DFT results

When Pb_Al in luzonite Ga3AlAs4 [P-43m] (chemically ordered alloy) is calculated with DD-RSH-CAM, the dNN(Pb–As) at q = -1 is 2.78 angstrom and the distance of the Pb atom from the lattice site, charge -1 is 0.54 angstrom. When Pb_Ga in cubic Ga7AlAs8 [F-43m] (ordered alloy, Wyckoff position 4a, coordinated by 4 As at an average distance of 2.46 Å) is calculated with DD-RSH-CAM, the dNN(Pb–As) at q = +1 is 2.64 angstrom, the distance of the Pb atom from the lattice site, charge +1 is 0.05 angstrom, the dNN(Pb–As) at q = 0 is 2.69 angstrom, the distance of the Pb atom from the lattice site, charge 0 is 0.04 angstrom, the dNN(Pb–As) at q = -1 is 2.78 angstrom and the distance of the Pb atom from the lattice site, charge -1 is 0.59 angstrom.